Within r2SCAN+rVV10, W5MoNi2 (space group P-4m2) is found to have a ΔE_f of 0.15 eV per atom.
SnTiS4 (space group No. 115) was studied in mBEEF, where its hole conductivity effective mass (directional harmonic mean) equals 0.685 m₀.
Within DFT-LDA, Al3Ru2 (space group No. 139) (+1.5% uniaxial strain along [100]) (remark: doubtful: the average over energy may be far from the value at the Fermi level itself, and can even change the other way) is found to have a density of states within about 0.2 eV of the Fermi energy of 0.259 states/eV per atom.
Within DFT (r2SCAN), ZnCdMg2O4 (space group No. 156) (+2.4% biaxial strain in the (0001) plane) (remark: doubtful) is found to have a mean high-frequency relative permittivity of 3.781 and a directionally averaged long-wavelength refractive index of 1.945.
Within MS1, Sc2MgN (space group No. 194) (-1.5% biaxial strain in the (0001) plane) is found to have a density of states within about 0.2 eV of the Fermi energy of 0.897 states/eV per atom.
Within DFT (PBEsol), BiLaRb2Te4 (space group No. 10) (at 1 GPa) (remark: doubtful) is found to have a m_e* of 0.25 m₀.
Within PBEsol+SOC, MnAgS2 (space group No. 194) (on the lattice of AgNiS2) is found to have a computed electronic band gap of 0.00 eV.
Within vdW-DF-cx, CuAu3Sc4 (space group No. 123) is found to have a computed electronic band gap of 0.00 eV.
ZrSiS4 (space group I41/amd) was studied in evGW0@r2SCAN, where its computed minimum direct band gap equals 2.935 eV.
Within hybrid DFT (HSE06), ordered ScP0.5Sb0.5 (space group No. 194) is found to have a bulk modulus of 86 GPa.
SnPb4Se2Te3 (space group No. 107) was studied in DFT (r2SCAN), where its ΔE_f equals -0.51 eV per atom.
Bi2Hf6As (space group No. 189) was studied in HISS+SOC, where its computed electronic band gap equals 0.00 eV.